DFT results

Within rev-vdW-DF2, the reaction Ru(EtCp)* + O* → Ru(cyclo[C(CH2CH3)CCHCHCH])* + OH* on Ru(10-15) (remark: the barrier may be far too high, as the path may not begin at the reactant's lowest pose) is found to have a length of the breaking C-H bond in the transition state of 1.44 angstrom, a d(H–O) at the transition state for the incipient bond of 1.19 angstrom, an abs(ν_imag) at the TS, rigid slab of 1330 cm^-1, a q_ads(TS), net Bader charge of -0.74 e and a ΔZPE‡ (forward) of -0.13 eV.

Within rev-vdW-DF2, the reaction cyclo[C(CHCH2)CHCHCHCH]* + O* → cyclo[C(CHCH)CHCHCHCH]* + OH* on Rh(111) is found to have a length of the breaking C-H bond in the transition state of 1.44 angstrom, a d(H–O) at the transition state for the incipient bond of 1.31 angstrom, an abs(ν_imag) at the TS, rigid slab of 1676 cm^-1, a q_ads(TS), net Bader charge of -0.95 e and a ΔZPE‡ (forward) of -0.21 eV.

the surface reaction C2H2* + O* ⟶ CHC* + OH* on the Mo(111) slab was studied in rev-vdW-DF2, where its length of the breaking C-H bond in the transition state equals 1.44 angstrom, its d(H–O) at the transition state for the incipient bond equals 1.36 angstrom, its abs(ν_imag) at the TS, rigid slab equals 1476 cm^-1, its q_ads(TS), net Bader charge equals -2.29 e and its ΔZPE‡ (forward) equals -0.11 eV.